DFT results

Compound; Space group; Method; Result
Sc3RuC4; Immm, orthorhombic; r²SCAN; "mean Bader charge (Sc) 1.68 e; mean Bader charge (Ru) -0.16 e; mean Bader charge (C) -1.22 e"
LiAsSe2; P1, triclinic; r²SCAN; "mean Bader charge (Li) 0.90 e; mean Bader charge (As) 0.58 e; mean Bader charge (Se) -0.74 e"
Co2AuGe4; R-3m; r²SCAN; "mean Bader charge (Co) -0.27 e; mean Bader charge (Au) -0.47 e; mean Bader charge (Ge) 0.25 e"
La6Mg5Zn; Cmmm, orthorhombic; r²SCAN; "mean Bader charge (La) 0.70 e; mean Bader charge (Mg) -0.57 e; mean Bader charge (Zn) -1.38 e"